* IrGe [Pnma]: r2SCAN r2SCAN electron-phonon resistivity at 300 K in the lowest-resistivity direction 21.01 uOhm cm, maximum-to-minimum directional resistivity ratio from the r²SCAN functional 3.52, electrical resistivity due to phonon scattering at 77 K, calculated with Ziman's formula and the r2SCAN functional 6.94 uOhm cm, temperature coefficient of the phonon-limited resistivity at 300 K in r2SCAN 0.348 % per K, Drude relaxation time at 300 K (r2SCAN) 5.5 fs, r2SCAN plasma frequency 5.09 eV
* Be5Sb2SiTe4 [P-4m2]: HSEsol computed lowest direct bandgap 1.68 eV, ρ 5.07 g/cm^3, signed distance to the hull of all other phases (positive above) 19 meV/atom
* Sc2ZrCdB4 [P-6m2]: r2SCAN ρ 5.27 g/cm^3, signed distance to the hull of all other phases (positive above) 51 meV/atom, atomization energy per atom 5.71 eV/atom, DOS(E_F) 0.49 per eV per atom
* barium orthogermanate [P21/c], temperature: 300: Boltzmann equation in the hybrid HSE06 average lattice thermal conductivity at 300 K (HSE06) 1.02 W m-1 K-1, lattice thermal conductivity along the least conductive direction at 300 K (BTE, HSE06) 0.85 W m-1 K-1, ratio of κ_L along the most conductive direction to that along the least conductive at 300 K (Boltzmann transport, HSE06) 1.52, average fractional linewidth Γ/ω at T = 300 K from the HSE06 phonon BTE 5.39 %, proportion of lattice thermal conductivity due to interband phonon tunnelling at 300 K (Boltzmann transport, HSE06) 36.43 %